Computed values

ordered CsLaS0.5Se1.5 (P3m1, No. 156) / r2SCAN+D3(BJ) / electron effective mass: 0.61 electron masses
Rb3CrO3F3 (R3, No. 146) / DFT-PBEsol / electron effective mass: 2.98 electron masses
SrSiF (R-3m, No. 166) / DFT (r2SCAN) / electron effective mass: 0.29 electron masses
SrCaS6 (P-4) / DFT-PBEsol / electron effective mass: 0.51 electron masses
strontium tungsten sulfide SrWS4 (I4_1/a, No. 88) / DFT-PBEsol / electron effective mass: 0.88 electron masses
MgSnHg2S4 (I-42m) / DFT (r2SCAN) / electron effective mass: 0.47 electron masses
Cs2Li4PSb (Pmm2) / HSEsol+SOC / electron effective mass: 0.27 electron masses
SrSbO3 (R-3, No. 148) / BEEF-vdW / electron effective mass: 0.38 electron masses
barium magnesium selenide Ba4MgSe5 (R-3m, No. 166) / DFT (r2SCAN) / electron effective mass: 0.45 electron masses
HgAl4Sb4S (R3m, No. 160) / hybrid DFT (HSE06) / electron effective mass: 0.14 electron masses
ordered In0.5Ga2.5BN4 (R3m, No. 160) / DFT-PBEsol / electron effective mass: 0.26 electron masses
strontium zinc copper oxide Sr4ZnCuO6 (C2/m, No. 12) / DFT-PBEsol (remark: doubtful) / electron effective mass: 1.96 electron masses
Mg2In3GaO8 (R-3m) / DFT-PBEsol / electron effective mass: 0.25 electron masses
lithium barium scandium antimonide LiBaScSb2 (I-4m2, No. 119) / DFT (r2SCAN) / electron effective mass: 0.38 electron masses
barium ruthenium indium oxide Ba2RuInO6 (Fm-3m, No. 225) / hybrid DFT (HSE06) (remark: not the ground state) / electron effective mass: 1.51 electron masses
ordered Ga0.25Al0.75P0.75Sb0.25 (P3m1, No. 156) / hybrid DFT (HSE06) / electron effective mass: 0.18 electron masses
TlHgFCl2 (P2_1/m, No. 11) / rev-vdW-DF2 / electron effective mass: 0.73 electron masses
copper indium scandium oxide Cu3In2ScO6 (C2/m, No. 12) / hybrid DFT (HSE06) / electron effective mass: 0.58 electron masses
ordered LiSn0.5Ge0.5SeS (Fmm2, No. 42) / EV93 / electron effective mass: 0.72 electron masses
magnesium lanthanum zirconium oxide MgLa2ZrO6 (R-3, No. 148) / LDA (VWN) / electron effective mass: 2.29 electron masses
AgHg2BSe4 (Pmn2_1, No. 31) / DFT (r2SCAN) / electron effective mass: 0.06 electron masses
Na2MgC2O6 (R-3m) / DFT-PBEsol / electron effective mass: 0.85 electron masses
ScPdP (F-43m) / v2-sregTM / electron effective mass: 0.72 electron masses
Ca2ZrPbO6 (R3) / DFT (r2SCAN) / electron effective mass: 0.71 electron masses